First-principles data

formula & symmetry & case & method & electron work function [eV] \\
\hline
Zr3TaC4 & No. 65 & (201) slab & DFT-r2SCAN & 3.53 \\
Sc3ZnAl7Ge & No. 63 & (010) slab & DFT-r2SCAN & 3.22 \\